La4AsTe3 (R-3m, #166) | r²SCAN | ΔHf -1.9 eV per atom